DFT results

formula & symmetry & method & CBM effective mass [mₑ] \\
\hline
InLaSe$_2$ & P2$_1$/m & GGA-PBEsol & 0.47 \\
Si3GeS8 & I-42m & HSE06+D3(BJ) & 0.41 \\